{"formula": "bulk AlSb (F-43m) in which 3.12% of the antimony sites are occupied by carbon (impurity density 5.4×10²⁰ cm⁻³)", "case": "neutral dopant repeated periodically, cell clamped at the dopant-free r2SCAN+rVV10 lattice, SO coupling ignored", "xc": "LAK on r²SCAN geometries", "remark": "not checked against measurements", "p/N_A": 1}